At the r2SCAN+rVV10 level, Li4Mg2ON2 (R3m, rhombohedral) shows a volume per atom of 10.8 Å³ per atom.
At the r2SCAN level, BaCaP (Pnma, orthorhombic) shows a volume per atom of 29.8 Å³ per atom.